Crystal, Space group, System, Theory, Remark, Result
Cd4SSe3, R3m, -, HSE06, -, lowest optical phonon frequency at Γ (imaginary shown as negative) 29.86 cm^-1
AlGa6AsSb6, "Imm2, No. 44", +0.5% axial strain in the [100] direction, PBEsol, -, lowest optical phonon frequency at Γ (imaginary shown as negative) 38.25 cm^-1
W2Co3Al, Cmmm, -, EAM (force field), -, lowest optical phonon frequency at Γ (imaginary shown as negative) 39.03 cm^-1
SnTiTe4, "P3m1, No. 156", +0.75% equibiaxial strain in (0001), rVV10, -, lowest optical phonon frequency at Γ (imaginary shown as negative) 15.31 cm^-1
Cd2Zn2SeS3, "P1, No. 1", -, HSE06, -, lowest optical phonon frequency at Γ (imaginary shown as negative) 49.75 cm^-1
YBa3, "Cmmm, No. 65", -, PBEsol, -, lowest optical phonon frequency at Γ (imaginary shown as negative) 18.68 cm^-1
WSr2CO6, "P-1, No. 2", -, PBEsol, -, lowest optical phonon frequency at Γ (imaginary shown as negative) -573.7 cm^-1
Zn3CdSe3Te, "P3m1, No. 156", +0.75% axial strain in the [11-20] direction, optPBE-vdW, -, lowest optical phonon frequency at Γ (imaginary shown as negative) 26.17 cm^-1
CuPd2Fe, "P4/mmm, No. 123", -0.75% axial strain in the [001] direction, MACE-MPA-0 (machine-learned potential), -, lowest optical phonon frequency at Γ (imaginary shown as negative) 104.3 cm^-1
Cd4RbP2As, "R-3m, No. 166", +1.5% biaxial (0001) strain at constant perpendicular cell length, r2SCAN, -, lowest optical phonon frequency at Γ (imaginary shown as negative) 35.57 cm^-1
Al2InNAs2, "Imm2, No. 44", -2.25% equibiaxial strain in (100), r2SCAN, -, lowest optical phonon frequency at Γ (imaginary shown as negative) 104.7 cm^-1
Pb2Au2La, "I4/mmm, No. 139", -, HSE06, -, lowest optical phonon frequency at Γ (imaginary shown as negative) -42.52 cm^-1
Sn8Cu2AuAg, "I4/mmm, No. 139", -, SevenNet-l3i5 (machine-learned potential), -, lowest optical phonon frequency at Γ (imaginary shown as negative) 22.53 cm^-1
Cu2NiLa, "R-3m, No. 166", -, PBEsol, -, lowest optical phonon frequency at Γ (imaginary shown as negative) 57.70 cm^-1
Al2PtRu, "Pmmm, No. 47", -, MACE-MPA-0 (machine-learned potential), -, lowest optical phonon frequency at Γ (imaginary shown as negative) 103.2 cm^-1
Ca5TeSe4, "Immm, No. 71", at p = 0.5 GPa, PBEsol, -, lowest optical phonon frequency at Γ (imaginary shown as negative) 65.57 cm^-1; mean electronic dielectric constant ε_∞ 6.116; zero-frequency electronic refractive index (directional average) 2.473
Zn4SSe3, P3m1, -, r2SCAN, -, lowest optical phonon frequency at Γ (imaginary shown as negative) 44.86 cm^-1; average lattice thermal conductivity at room temperature 14.99 W/m·K; in-plane (⊥ c) lattice thermal conductivity at room temperature 15.54 W/m·K; c-axis phonon thermal conductivity κ_ph at room temperature 13.91 W/m·K; isotropic average of the lattice thermal conductivity tensor at room temperature in the absence of isotopic disorder 15.66 W/m·K
double perovskite WCa3O6, -, +1.2% equibiaxial strain in (100), PBEsol, -, lowest optical phonon frequency at Γ (imaginary shown as negative) 72.98 cm^-1
SnAu4Pd, "C2/m, No. 12", +0.75% equibiaxial strain in (010), PBEsol, -, lowest optical phonon frequency at Γ (imaginary shown as negative) 49.05 cm^-1
Pb2MgS3, "Immm, No. 71", -, PET-OMAD-S (machine-learned potential), -, lowest optical phonon frequency at Γ (imaginary shown as negative) -72.36 cm^-1
bismuthinite (Bi2S3), "Pnma, No. 62", -0.75% equibiaxial strain in (100), rVV10, -, lowest optical phonon frequency at Γ (imaginary shown as negative) 17.55 cm^-1
AgLaBaS3, "Cmcm, No. 63", +1.5% axial strain in the [001] direction, r2SCAN, -, lowest optical phonon frequency at Γ (imaginary shown as negative) 47.81 cm^-1
1T-PtS2, "P-3m1, No. 164", strained +1.12% in shear between [1-100] and [0001], GFN1-xTB (tight binding), doubtful: it relaxed to a cell whose proportions differ from the given one's by over 8%, lowest optical phonon frequency at Γ (imaginary shown as negative) -322.1 cm^-1
Ga2Pd2CaSr, "P-3m1, No. 164", -, MACE-MPA-0 (machine-learned potential), -, lowest optical phonon frequency at Γ (imaginary shown as negative) 62.12 cm^-1